DFT results

Calculations on Hg_B in As4 B1 Ga3 (space group P1, No. 1) (1 out of 4) with r2SCAN+D4 (remark: doubtful: it includes the strain energy of another functional's geometry) yield a substitution energy of 0.01 eV.

With r2SCAN meta-GGA, we obtain for Ti substituting for Ga in wurtzite GaN (space group P63mc) (1 in 24) (remark: doubtful: the k-mesh, or the interpolation on it, may be too coarse) a ⟨d⟩ from the doped site to its 4 NNs of 2.001 Å and a per-atom volume change ΔV/V0 of 0.683 %.

Calculations on a sheet of B1 Ga1 N1 P1 (space group C2/m, No. 12) (1-layer-thick film) with r2SCAN+D3(BJ) yield a cleaving energy of 0.46 J m⁻².

Calculations on a neutral Yb-on-Cd antisite in YbCu4Cd (space group F-43m) (24-atom cell) with r2SCAN meta-GGA yield an average outward displacement of the defect's nearest neighbors of 0.022 Å and a maximum host-atom displacement of 0.077 Å.